Computed values

| compound | case | theory | smallest B-Si spacing around the B solute [angstrom] | smallest B-Ni spacing around the B solute [angstrom] | Bader charge on the B solute atom [e] | volume of the Voronoi polyhedron around the B solute [Å^3] |
|---|---|---|---|---|---|---|
| B substituting for Si at the Σ11 (113)[1-10] symmetric tilt grain boundary in fluorite NiSi2 | most stable site, one solute atom per 0.72 nm² | r2SCAN | 1.93 | 2.16 | -1.20 | 10.3 |